Within r2SCAN, CaPd2Zn3 (P6/mmm) is found to have a quadrupole coupling size (Pd) of 12.4 MHz, a highest NQR line (Pd) of 3.71 MHz, a field gradient Vzz (Zn) of 7.03 ×10²¹ V/m², a field gradient's asymmetry (Zn) of 0.48, a quadrupole coupling size (Zn) of 20.7 MHz and a highest NQR line (Zn) of 5.97 MHz.